According to SG4, Cs6TeSO8F2 [F-43m] (-1.5% biaxial strain in the (111) plane) has a calculated E_g of 2.4 eV.
At the DFT (PBEsol) level, ordered La2PtPdAs1.5P0.5 [Cm] (Cm order) shows a crystallographic density D_x of 9.130 g/cm3, a ⟨d_NN⟩ of 2.679 angstrom, a unit cell dimension a of 14.93 angstrom, a length of lattice vector b of 8.626 angstrom, a c-axis lattice parameter of 10.93 angstrom and an angle between the a and c axes of the conventional cell of 133.0 °.
According to rigid-ion Morse (force field), SnBa6O8 [Fm-3m] has an average volume per atom of 21 Å³/atom.
At the PET-MAD-S 1.6+D3(BJ) (machine-learned potential) level, Mg2STe [I-42d] shows an elastic modulus C44 of 24.05 GPa, a Poisson's ratio (Hill) of 0.345, a longitudinal sound speed in the polycrystalline material of 4.662 km s⁻¹, a shear sound speed (polycrystalline) of 2.269 km s⁻¹ and a Debye characteristic temperature from elastic data of 252.5 K.
According to r2SCAN meta-GGA, Ga2AgPd [P4/mmm] has a density of states within about 0.2 eV of the Fermi energy of 0.275 states/eV per atom.
At the r2SCAN meta-GGA level, MoSiC2 [P-4m2] (at 5 GPa) shows a unit cell dimension a of 3.104 angstrom, a c-axis lattice parameter of 4.772 angstrom, a crystallographic density D_x of 5.348 g/cm3, a ⟨d_NN⟩ of 1.924 angstrom, a shortest C–neighbor distance in the first coordination shell of 1.889 angstrom and a longest C bond length in the first coordination shell of 2.030 angstrom.
According to PBEsol+D3, ZnSrSi2O6 [R-3] (on the lattice of SrZnC2O6) has a calculated E_g^dir of 4.780 eV.
At the HSE06 hybrid DFT level, ZnCd2Mg3Se6 [P3m1] (on the lattice of Mg3Cd2ZnS6) shows a calculated E_g^dir of 2.458 eV.
At the TM level, Ga6InP7 [I-4m2] shows an electron effective mass of 0.33 m₀.
At the DFT (PBEsol) level, K2CrSe2 [Ibam] (remark: not the ground state) shows a lowest zone-center optical phonon frequency (negative if imaginary) of -63.76 cm^-1.
According to r2SCAN+D3(BJ), Se2Cl [C2/m] has a calculated E_g^dir of 1.281 eV.
At the DFT (PBEsol) level, Cs4MgCdPb2 [C2/m] (remark: without LO-TO splitting) shows an ω_max(Γ) of 263 cm^-1.
According to SG4, β-MoGe2 [I4/mmm] (-2.4% biaxial strain in the (100) plane) has a density of states within about 0.2 eV of the Fermi energy of 0.204 states/eV per atom, a ⟨v_F⟩ of 4.034 10⁵ m/s, a strain energy of 22.38 meV per atom and a ⟨σ_∥⟩ (tension positive) of -10.38 GPa.
According to r2SCAN meta-GGA, ZnPd4Co [P4/mmm] (at 3 GPa) (remark: doubtful: the cell isn't fully relaxed) has an average volume per atom of 14 Å³/atom.
According to SevenNet-l3i5+D3(BJ) (machine-learned potential), CuAlTiSe4 [I-4] has a lowest zone-center optical phonon frequency (negative if imaginary) of 54.27 cm^-1.
At the r2SCAN+D3(BJ) level, CaYCu2Sn2 [P-3m1] shows a ΔH_f of -0.6 eV atom⁻¹.